Task: estimate the r2SCAN+rVV10 result for initially bare (110)-oriented rutile GeO₂ after replacement of 0.9 × 10¹⁴ O atoms/cm² with 2 Br per atom removed (cell area 1.07 nm²) (remark: sensitive to the slab's thickness).
Answer: surface-modification-induced change in vacuum level relative to the electrostatic potential at the slab center -0.07 eV